DFT results

Ba4I4Po in C2/m, I-site S (5-fold site), 1 out of 12 by r2SCAN meta-GGA → density of electronic states g(E) within roughly 0.4 eV on either side of the Fermi level 0.440 states/eV per atom
Au2Y3Zn in P4/mmm by r2SCAN+SOC → mean atomic volume 22.8 Å3/atom